GaAl₄As₂P₃ [P1] by PBE+D3(BJ) → hole mass (harmonic mean over directions) 0.283 m_e